First-principles data

InGaSe2 (R3m), sheet, 3 layers
functional: MS2
remark: doubtful
ionization potential: 5.85 eV

C15 TaCo2 (Fd-3m, No. 227)
functional: PBE
cell length a: 6.720 Å
observed: a = 6.72 Å (β, C15 Cu2Mg type, high-temperature phase)

AuCuSn2 (P3m1, No. 156)
functional: PBE+D3
DOS within ~0.4 eV of EF: 0.333 states/eV per atom

ordered Hf0.5Ti0.5O2(010) surface (Pc, No. 7), 15.0 Å film
functional: vdW-DF-cx
electron affinity: 4.53 eV

CaCd3, (111) slab, about 13 Å thick
functional: revPBE
E_vac − EF: 3.20 eV

HfZr2N3 (P-3m1, No. 164)
functional: PET-OMat-S (machine-learned potential)
atomic volume: 12.0 Å³ per atom

AgBiMo2O8 (I-4, No. 82), vanadium on the Mo site (site 1 of 2), 1 in 4
functional: PBE
calculated widest DOS gap near the Fermi level EF: 2.169 eV
calculated electronic gap between occupied and empty levels: 0.000 eV

K2MgH2F2 (I4/mmm)
functional: PBEsol
average electron effective mass: 0.68 m0